Compound  Symmetry  Case  Functional  Remark  Result
RbLaRu2O6  P4/mmm, no. 123  neutral O vacancy (site 3 of 3), 30-atom simulation cell  PBE  doubtful  net magnetic moment of the simulation cell (spin only) 2.292 Bohr magnetons; largest local magnetic moment (spin contribution) 1.495 Bohr magnetons
Na2BaMgPNO8  P3, no. 143  -  MACE-MPA-0+D3(BJ) (machine-learned potential)  -  transverse sound velocity vt of the polycrystalline aggregate 3.263 km/s; Debye temperature ΘD from the average sound velocity 471.0 K